crystal, space group, case, functional, remark, result
clean Mo(110) surface, -, "reaction pyrrole → NC4H4* + H* (by N-H scission), supercell area of 1.12 nm²", r²SCAN+rVV10, -, Bader charge of the reacting N atom at the transition state -1.08 e; Bader charge of the reacting H atom at the transition state 0.03 e
wet-etch step in which aqueous OH⁻ breaks the SiF-Si bond at a Si(111)-like corner of the H-capped Si10 cage, -, "associative pathway, 3 additional explicit waters, etchant concentration 1 mol/L", LC-ωPBE-D3(BJ)/SMD//B3LYP-D4, "this method missed its lab check; no saddle was found, so a constrained structure stands in for it", "ΔG_TS2 (Si-Si breaking, T = 25 °C, relative to the free reactants) 28.8 kJ/mol"
monoclinic hafnium dioxide, -, "Ag atom occupying a Hf lattice site (AgHf), net charge -1 e", r2SCAN meta-GGA, -, net Bader charge of one hafnium atom located 4.0 Å from the centre of the defect 2.66 e
an isolated pair of neutral Kr and Ba atoms, -, "lowest electronic state found, classical scattering by the repulsive part of the potential, by centre-of-mass energy", scalar-relativistic MP2, not checked against measurements, momentum transfer cross-section σ_mt at a collision energy of 100 eV 6.11 Å²; momentum transfer cross-section σ_mt at a collision energy of 300 eV 3.60 Å²; momentum transfer cross-section σ_mt at a collision energy of 1000 eV 1.88 Å²; momentum transfer cross-section σ_mt at a collision energy of 3000 eV 0.985 Å²
gaseous TaF3(OH), -, name: trifluoro(hydroxo)tantalum, r²SCAN-D4//ωB97X-D3(BJ), not checked against measurements, IE_v 8.39 eV; adiabatic IP 6.92 eV; vertical electron affinity 0.62 eV; EA (adiabatic) 1.27 eV; negative-ion vertical detachment energy 1.95 eV
zinc blende Al0.75Sc0.25N with O on 12.5% of the anion sites and compensating vacancies on 4.17% of the cation sites, -, "stress-free, one quasi-random Al34Sc12N42O6 cell", r²SCAN+rVV10, -, ECN(Al) 4.0; mean bond length around Al 1.892 Å; ECN(Sc) 4.0; mean bond length around Sc 2.057 Å; ECN(N) 3.8; mean bond length around N 1.929 Å
Si₂₈B₂₄N₅₄C₈H₁₀ model of amorphous SiBCN with 8 at.% hydrogen, -, "reaction B-N + H2O → B-OH + H-N of one molecule with one B-N bond, one site picked for a low TS, d(B–N) = 1.45 Å, CN(attacked B) = 3 N, CN(leaving N) = 1 H + 2 B, angles to the bond at N = 104°, 118°", PBE0-D3(BJ) on r²SCAN+rVV10 geometries, the glass is a bond-switching model; this glass's gap and easiest reactions may be those of defects, computed gamma-point energy gap of the simulation cell before exposure to the molecule 4.09 eV; computed Γ-point band gap of the supercell in the pre-reaction complex 4.56 eV
"Al(C₂H₅)₃* → Al(C₂H₅)₂* + C₂H₅* on I-precovered, Al-terminated Al₃Ti(110) (6.4 I/nm²)", -, A = 1.4 nm², harmonic transition-state theory on optB88-vdW//rev-vdW-DF2, "the same calculation in rev-vdW-DF2 missed its lab check on clean surfaces' barriers; the barrier may be too high, as the path starts above the reactants' lowest state; may be too fast, as any rise to the separated fragments isn't counted", "200 °C forward rate constant, log10(k/s⁻¹) -12.3; 300 °C forward rate constant, log10(k/s⁻¹) -8.3; 400 °C forward rate constant, log10(k/s⁻¹) -5.5; log10 of the unblocked reaction probability per gas-surface encounter at 300 °C (no blocking by the layer) -18.6"
polar o-phase (Pca21) Hf₀.₅Zr₀.₅O₂(001) with IrAl(110) top and bottom contacts shorted together, -, "8 cation planes thick, ordered alloy, CsCl-type IrAl strained to fit the film, abrupt single-domain model, polarization counted from cubic fluorite, polarized from bottom to top, with one O vacancy in the outermost layer at the bottom interface, one per 79 Å², neutral cell, planes counted from the interface that the polarization points away from", r²SCAN+rVV10, not checked against measurements, change in band position relative to the Fermi level in cation plane 7 on introducing the defect 0.00 eV; change in band position relative to the Fermi level in cation plane 8 on introducing the defect 0.00 eV
diamond cubic Si, Fd-3m, "Ge on Si's site next to N on Si's site, charge 0, spin 1/2, about C3v symmetry, nucleus: Si with 4 Si at 2.35 Å, 3.77 Å from the atom with the most spin, mean of 3 alike", HSE06 hybrid DFT, sensitive to the k-mesh; the isotropic part lacks core polarization, isotropic ²⁹Si hyperfine parameter A_iso -30.3 MHz; axial component b of the ²⁹Si hyperfine tensor (A∥ = a + 2b) -3.77 MHz
Al3Nb, I4/mmm, "Al vacancy, site of multiplicity 4 and symmetry -4m2, D022 structure", PBEsol + dilute-defect thermodynamics, the same calculation in r2SCAN missed its lab check on diffusion in compounds, "apparent defect formation energy at 300 °C, stoichiometric composition 2.37 eV; effective formation energy at 300 °C with 0.2 at.% excess Al 2.95 eV; effective formation energy at 300 °C with 0.2 at.% excess Nb 1.93 eV"
SiCl₃F(ads) → SiCl₂F(ads) + Cl(ads) on Si-terminated TaSi₂(101̄2), -, -, RPBE//rev-vdW-DF2, -, E_TS relative to the gas-phase reactant 0.97 eV
the reaction CH3NH* → CH3N* + H* on Si-terminated NbSi2(10-12), -, -, harmonic transition-state theory on RPBE//rev-vdW-DF2, -, "200 °C forward rate constant, log10(k/s⁻¹) 1.6; 300 °C forward rate constant, log10(k/s⁻¹) 3.7; 400 °C forward rate constant, log10(k/s⁻¹) 5.2; lg(k_rev/s⁻¹) at 300 °C, site-normalised, unit coverages 2.8"
gas-phase dissociative ionization e⁻ + InHMeCl → InMeCl⁺ + H + 2 e⁻, -, -, ωB97M-V//ωB97X-D3(BJ), not checked against measurements, thermochemical threshold at 0 K 9.85 eV
gas-phase dissociation GeCpMe3⁺ → GeCpMe2 + CH3⁺, -, -, ωB97M-V//ωB97X-D3(BJ), not checked against measurements, ΔE_diss(0 K) 5.53 eV
clean W(110) surface, -, "inhibitor layer of 1-hexyne (bound by BuCCH → C6H9* + ½ H2), supercell area of 1.48 nm²", r²SCAN+rVV10, this method missed its lab check on layers' densities and losses; the full layer's count is a toss-up, "saturation coverage, until sites run out or further molecules gain over 2.0 eV less than the first 6.1 molecules per nm²"